Simulation summary

BSE on r2SCAN predicts that monoclinic lithium zirconium sulfide Li₂ZrS₃ [C2/m, #12] has a linear dichroism of the S K edge of 0.08 Mb and a depth of the S K edge's first peak under the conduction band by the Bethe-Salpeter equation of 0.4 eV.
BSE on r2SCAN predicts that RhSbS [P213] has a linear dichroism of the S K edge of 0.00 Mb and a depth of the S K edge's first peak under the conduction band by the Bethe-Salpeter equation of -0.4 eV.
BSE on r2SCAN gives monoclinic RbHS₃ [P2₁, #4] a linear dichroism of the S K edge of 0.48 Mb and a depth of the S K edge's first peak under the conduction band by the Bethe-Salpeter equation of 2.7 eV.
BSE on r2SCAN predicts that monoclinic Cu₂MgSiSe₂S₂ [C2, #5] has a linear dichroism of the S K edge of 0.23 Mb and a depth of the S K edge's first peak under the conduction band by the Bethe-Salpeter equation of -3.1 eV.
BSE on r2SCAN gives monoclinic silver bismuth sulfide AgBi₃S₅ [C2/m, #12] a linear dichroism of the S K edge of 0.28 Mb and a depth of the S K edge's first peak under the conduction band by the Bethe-Salpeter equation of -1.1 eV.
BSE on r2SCAN predicts that LiAlSnS4 [Imma] has a linear dichroism of the S K edge of 0.29 Mb and a depth of the S K edge's first peak under the conduction band by the Bethe-Salpeter equation of 0.0 eV.
BSE on r2SCAN predicts that orthorhombic Cu₂ZnGeSe₂S₂ [Pmn2₁, #31] has a linear dichroism of the S K edge of 0.42 Mb and a depth of the S K edge's first peak under the conduction band by the Bethe-Salpeter equation of 0.5 eV.
BSE on r2SCAN gives AsSeS [C2/m] a linear dichroism of the S K edge of 0.41 Mb and a depth of the S K edge's first peak under the conduction band by the Bethe-Salpeter equation of -0.8 eV.
BSE on r2SCAN gives YSF [P63/mmc] a linear dichroism of the S K edge of 0.09 Mb and a depth of the S K edge's first peak under the conduction band by the Bethe-Salpeter equation of -2.6 eV.
BSE on r2SCAN predicts that triclinic KNd(SO₄)₂ [P1̄, #2] has a linear dichroism of the S K edge of 0.74 Mb and a depth of the S K edge's first peak under the conduction band by the Bethe-Salpeter equation of 2.1 eV.
BSE on r2SCAN predicts that BiRhS [P213] has a linear dichroism of the S K edge of 0.00 Mb and a depth of the S K edge's first peak under the conduction band by the Bethe-Salpeter equation of -0.4 eV.